Simulation summary

With DFT (PBEsol), we obtain for neutral antisite W on the vanadium sublattice in vanadium tungsten boride (V2WB6) in No. 191 (27-atom simulation cell) a density of states within about 0.4 eV of the Fermi level of 0.453 states/eV per atom.
Calculations on a neutral vacancy on the Mg sublattice (8-fold site) in intermetallic Mg3ZrPd4 in No. 123 (32-atom simulation cell) with DFT (PBEsol) yield a density of states within about 0.4 eV of the Fermi level of 0.493 states/eV per atom.
With DFT (PBEsol), we obtain for a neutral vacancy on the Cu sublattice in Heusler AlCu2Hf (32-atom simulation cell) a density of states within about 0.4 eV of the Fermi level of 0.298 states/eV per atom.
Calculations on Zr6C3N2 in No. 12 with HSE06 hybrid DFT yield a density of states within about 0.4 eV of the Fermi level of 0.254 states/eV per atom.